First-principles data

HSE06 ΔSCF on r²SCAN+rVV10 geometries gives an O atom (in C12H10Co2O6; bonded to C, and to Hf of the surface; O-C 1.25 Å, O-surface Hf 2.14 Å) of reacted dicobalt hexacarbonyl tert-butylacetylene (rearranged) on clean (-111)-oriented monoclinic HfO2 surface (0.76 nm⁻² coverage) (remark: not checked against measurements; other products may be lower; less sure, as electrons probably drifted into a level that the hole pulls down) a core-level O 1s binding-energy shift (relative to O bonded to C in gaseous CCTBA) of -2.57 eV.
r²SCAN+rVV10 gives an O atom (in Cl2H2O2W; bonded to H and W; accepting an H bond from O; one of 2 alike) of the adsorbed product of the step O-WCl3(OH)* + H2O → O-WCl2(OH)2* + HCl (earlier: WCl5 binds at O-H and loses Cl as HCl, then H2O replaces the grafted group's Cl with OH, releasing HCl) on α-cristobalite SiO2(101) slab with single (Q3) silanols at a coverage of 4.9 nm⁻² (0.61 nm⁻² coverage) (remark: the product may have lower forms) a bond length O-H of 0.97 Å, a bond length O-W of 1.93 Å, a hydrogen-bond length from H to its acceptor (accepted from O) of 1.73 Å and a height above the adsorbate-free surface's top heavy atom of 1.2 Å.